Calculated properties

At the r2SCAN level, orthorhombic CrIn₂S₄ [Imma] shows a volume dependence of the magnetic moment, ∂ln m/∂ln V of 0.24 and a bulk modulus of elasticity of 73.6 GPa.

According to r2SCAN, PtAs [P-3m1] (remark: metallic, and in good metals electrons carry most of the heat) has a Wiedemann–Franz electronic thermal conductivity at room temperature of 78 W/mK, a K/G of 3.94, a vl of 3.91 km/s, a shear-wave speed cs of 1.70 km/s, an average sound velocity of 1.92 km/s, a θ_Debye of 213 K and a minimum lattice contribution to the thermal conductivity of 0.56 W/mK.